Formula; System; Method; Remark; Result
an O vacancy near the interface of nitrided SiO2 on Si(001); 5.0 Å into the amorphous SiO2 from interface 1, total charge 0, reaction: Si-Si + H2 → Si-H + H-Si; RPBE + transition-state theory with a kT/h prefactor; "one path at one site in one model; not checked against measurements"; "log10(k_forward [s⁻¹]), ZPE included, at 125 °C -20.6; log10(k_forward [s⁻¹]), ZPE included, at 400 °C -6.7; log10 of the ZPE-corrected reverse rate constant in s⁻¹ at 125 °C -9.7; log10 of the ZPE-corrected reverse rate constant in s⁻¹ at 400 °C -0.2"
a C dangling bond (backed by three Si) near the interface of SiO2 on the polar faces of 4H-SiC (model 2); 0.8 Å into the 4H-SiC from interface 2, the C face, (000-1), of 4H-SiC against SiO2, total charge 0, reaction: C• + H2 → C-H + H; LC-ωPBE + transition-state theory with a kT/h prefactor; "one path at one site in one model; the same calculation in HSE06 missed its lab check"; "log10(k_forward [s⁻¹]), ZPE included, at 125 °C 7.8; log10(k_forward [s⁻¹]), ZPE included, at 400 °C 10.1; log10 of the ZPE-corrected reverse rate constant in s⁻¹ at 125 °C 6.1; log10 of the ZPE-corrected reverse rate constant in s⁻¹ at 400 °C 9.1"
missing O atom near the interface of a Si4O5N2 film on Si(001); 1.9 Å into the amorphous Si4O5N2 from interface 1, total charge +1, reaction: Si-H-Si → Si-Si + H on a nearby anion; HISS + transition-state theory with a kT/h prefactor; "one path at one site in one model; not checked against measurements"; "log10(k_forward [s⁻¹]), ZPE included, at 125 °C -12.9; log10(k_forward [s⁻¹]), ZPE included, at 400 °C -2.1; log10 of the ZPE-corrected reverse rate constant in s⁻¹ at 125 °C -18.2; log10 of the ZPE-corrected reverse rate constant in s⁻¹ at 400 °C -5.3"
an O vacancy near the interface of amorphous HfO2 on amorphous InGa3Zn2O8; 0.1 Å into the amorphous HfO2 from interface 2, total charge +2, reaction: H in the O vacancy + H on a nearby anion → the vacancy + H2; HISS + transition-state theory with a kT/h prefactor; "one path at one site in one model; an end point may not be fully relaxed; the reactants have a lower arrangement; not checked against measurements"; "log10(k_forward [s⁻¹]), ZPE included, at 125 °C 8.5; log10(k_forward [s⁻¹]), ZPE included, at 400 °C 10.5"
an O vacancy near the interface of amorphous SiO2 on amorphous InGaZnO4; 2.2 Å into the amorphous InGaZnO4 from interface 1, total charge +2, reaction: H in the O vacancy + H on a nearby anion → the vacancy + H2; HISS + transition-state theory with a kT/h prefactor; "one path at one site in one model; not checked against measurements"; "log10(k_forward [s⁻¹]), ZPE included, at 125 °C 2.1; log10(k_forward [s⁻¹]), ZPE included, at 400 °C 6.7; log10 of the ZPE-corrected reverse rate constant in s⁻¹ at 125 °C 7.9; log10 of the ZPE-corrected reverse rate constant in s⁻¹ at 400 °C 10.2"
oxygen vacancy (V_O) close to the interface between amorphous HfO2 and amorphous InGaZn4O7; 5.5 Å into the amorphous HfO2 from interface 2, total charge +2, reaction: H in the O vacancy + H on a nearby anion → the vacancy + H2; r2SCAN + transition-state theory with a kT/h prefactor; "one path at one site in one model; the H2 is bound to the site; more than one step, with one saddle converged; the reactants have a lower arrangement; not checked against measurements"; "log10(k_forward [s⁻¹]), ZPE included, at 125 °C -6.2; log10(k_forward [s⁻¹]), ZPE included, at 400 °C 1.8"
Si dangling bond with three Si back-bonds near the SiO2/Si0.75Ge0.25(001) interface, the Si0.75Ge0.25 strained to Si; 0.8 Å into the Si0.75Ge0.25 from interface 2, total charge -1, reaction: Si-H + H in a bond of the channel → bare Si + H2; r2SCAN + transition-state theory with a kT/h prefactor; "one path at one site in one model; the bonds that change differ from those named; the reactants have a lower arrangement; the same calculation in HSE06 missed its lab check"; "log10(k_forward [s⁻¹]), ZPE included, at 125 °C 4.5; log10(k_forward [s⁻¹]), ZPE included, at 400 °C 8.1"
near-interface Si dangling bond with one Ge and two Si back-bonds under HfO2/SiO2 on Si-strained Si0.75Ge0.25(001); 0.4 Å into the Si0.75Ge0.25 from interface 1, the upper (001) face of Si0.75Ge0.25 against SiO2, total charge 0, reaction: among the atoms of Si• + HF, a step that breaks Ge-Si, Hf-F and O-H and forms Si-F and Si-H; LC-ωPBE + transition-state theory with a kT/h prefactor; "one path at one site in one model; a more direct path may be much lower; not checked against measurements"; "log10(k_forward [s⁻¹]), ZPE included, at 125 °C -23.9; log10(k_forward [s⁻¹]), ZPE included, at 400 °C -8.6; log10 of the ZPE-corrected reverse rate constant in s⁻¹ at 125 °C -13.0; log10 of the ZPE-corrected reverse rate constant in s⁻¹ at 400 °C -2.2"
a regular Ge-Ge bond near the interface of nitrided GeO2 on Ge(001); 1.1 Å into the Ge from interface 2, total charge 0, reaction: among the atoms of Ge-Ge + H2O, a step that breaks Ge-Ge and O-H and forms Ge-H and Ge-H; r2SCAN+rVV10 + transition-state theory with a kT/h prefactor; "one path at one site in one model; a more direct path may be much lower; not checked against measurements"; "log10(k_forward [s⁻¹]), ZPE included, at 125 °C -11.0; log10(k_forward [s⁻¹]), ZPE included, at 400 °C -1.0; log10 of the ZPE-corrected reverse rate constant in s⁻¹ at 125 °C -1.0; log10 of the ZPE-corrected reverse rate constant in s⁻¹ at 400 °C 4.9"
Si_3≡Si• defect near the interface of the HfO2/SiO2/Si(001) stack; 0.6 Å into the Si from interface 4, the lower (001) face of Si against SiO2, total charge 0, reaction: Si• + HF → Si-F + H; RPBE + transition-state theory with a kT/h prefactor; "one path at one site in one model; the released atom ends up bonded, not free; the reactants have a lower arrangement; not checked against measurements"; "log10(k_forward [s⁻¹]), ZPE included, at 125 °C 1.2; log10(k_forward [s⁻¹]), ZPE included, at 400 °C 6.2"
dangling bond on an As atom back-bonded to one As, one Ga and one In, near the interface between Al2O3 and In0.5Ga0.5As(001) terminated by As; 1.3 Å into the In0.5Ga0.5As from interface 1, the upper As-terminated (001) face of In0.5Ga0.5As against Al2O3, total charge +1, reaction: As-H + H in a bond of the channel → bare As + H2; HISS + transition-state theory with a kT/h prefactor; "one path at one site in one model; the bonds that change differ from those named; the reactants have a lower arrangement; a lower spin state wasn't relaxed; not checked against measurements"; "log10(k_forward [s⁻¹]), ZPE included, at 125 °C -12.7; log10(k_forward [s⁻¹]), ZPE included, at 400 °C -2.0"
threefold-coordinated Ga atom with one dangling bond and three N neighbours, near the interface between SiO2 and the polar faces of GaN; 0.7 Å into the GaN from interface 1, the Ga face, (0001), of GaN against SiO2, total charge 0, reaction: Ga-H + H′2 → Ga-H′ + HH′; r2SCAN+rVV10 + transition-state theory with a kT/h prefactor; "one path at one site in one model; an end point may not be fully relaxed; more than one step, with one saddle converged; not checked against measurements"; "log10(k_forward [s⁻¹]), ZPE included, at 125 °C 4.7; log10(k_forward [s⁻¹]), ZPE included, at 400 °C 8.3"